Y3MgSc3S8 (R-3m)
functional: r2SCAN meta-GGA
remark: metallic, and in good metals electrons carry most of the heat
ratio of bulk modulus to shear modulus: 1.57
speed of longitudinal sound waves: 6.67 km s⁻¹
S-wave velocity V$_S$: 3.92 km s⁻¹
Debye velocity: 4.34 km s⁻¹
θ$_{Debye}$: 473 K
theoretical minimum κ$_L$: 1.1 W m⁻¹ K⁻¹

Sr$_2$Mg$_2$In$_3$ (#63)
functional: r2SCAN meta-GGA
remark: metallic, and in good metals electrons carry most of the heat
ratio of bulk modulus to shear modulus: 1.74
speed of longitudinal sound waves: 3.78 km s⁻¹
S-wave velocity V$_S$: 2.16 km s⁻¹
Debye velocity: 2.40 km s⁻¹
θ$_{Debye}$: 229 K
theoretical minimum κ$_L$: 0.47 W m⁻¹ K⁻¹

TbYCr$_2$O$_8$ (#22)
functional: r²SCAN+U shifted to the HSE06 gap
refractive index at 589 nm for light polarized along a: 2.60
real part of the refractive index for E ∥ b at 589 nm: 2.46
index of refraction along c at a wavelength of 589 nm: 2.46

HfTiNbPt (#99)
functional: r2SCAN meta-GGA
abs(C$_Q$) for Ti: 8.30 MHz
highest zero-field quadrupole resonance frequency of the Ti nuclei: 1.78 MHz
electric field gradient (EFG) V$_{zz}$ at niobium nuclei: 8.00 ×10²¹ V/m²
EFG asymmetry parameter η at the Nb site: 0.00
abs(C$_Q$) for Nb: 61.9 MHz
highest zero-field quadrupole resonance frequency of the Nb nuclei: 10.3 MHz